DFT results

Compound & Symmetry & Theory & Remark & Direct optical absorption onset E$_{onset}$ at 1 μm⁻¹ [eV] & Calculated optical absorption onset relative to E$_{g}$ [eV] & Direct optical absorption onset E$_{onset}$ at 10 μm⁻¹ [eV] & Optical absorption coefficient for vertical transitions at a wavelength of 589 nm [per μm] & Maximum theoretical PV efficiency for a 0.5-micrometer-thick absorber (direct absorption only) [%] \\
\hline
trigonal GaO$_{6}$SnTa & P-31c & r2SCAN shifted to the HSE06 gap & - & 4.81 & 0.29 & 5.36 & 0.00 & 0.0 \\
monoclinic HoLiO$_{12}$P$_{4}$ & C2/c & r2SCAN shifted to the HSE06 gap & 4f levels left out & 8.63 & 0.54 & 9.09 & 0.00 & 0.0 \\
triclinic C$_{10}$H$_{8}$O$_{4}$ & P-1 & r2SCAN+rVV10 shifted to the HSE06 gap & - & 3.53 & 0.16 & 3.71 & 0.00 & 1.1 \\
monoclinic Mg$_{3}$Nb$_{2}$O$_{8}$ & C2/m & r2SCAN shifted to the HSE06 gap & - & 6.14 & 0.20 & 6.42 & 0.00 & 0.0 \\
trigonal In$_{2}$O$_{4}$W & P-3m1 & r2SCAN+U shifted to the HSE06 gap & - & 3.24 & 0.50 & 3.26 & 0.00 & 2.1 \\
cristobalite-like BO$_{4}$P & - & r2SCAN shifted to the HSE06 gap & - & 10.48 & 0.97 & 10.91 & 0.00 & 0.0 \\
orthorhombic AsBiMg$_{2}$O$_{6}$ & Cmcm & r2SCAN shifted to the HSE06 gap with spin–orbit coupling & - & 4.53 & 0.08 & 4.97 & 0.00 & 0.0 \\
monoclinic AlBaBiO$_{4}$ & P2$_{1}$/m & r2SCAN shifted to the HSE06 gap & - & 4.15 & 0.02 & 4.91 & 0.00 & 0.0 \\
Ruddlesden–Popper FFeO$_{3}$Sr$_{2}$ & - & r2SCAN+U shifted to the HSE06 gap & - & 3.97 & 0.13 & 4.12 & 0.00 & 0.0 \\
tetragonal LuO$_{8}$V$_{2}$Y & I-4m2 & r2SCAN shifted to the HSE06 gap & - & 4.78 & 0.29 & 5.21 & 0.00 & 0.0 \\
monoclinic C$_{13}$H$_{9}$NO$_{2}$ & P2$_{1}$ & r2SCAN+rVV10 shifted to the HSE06 gap & - & 3.16 & 0.01 & 3.17 & 0.00 & 3.1 \\
tetragonal H$_{10}$Mg$_{3}$Rb$_{4}$ & I4/mmm & r2SCAN shifted to the HSE06 gap & - & 4.82 & 1.02 & 5.25 & 0.00 & 0.0 \\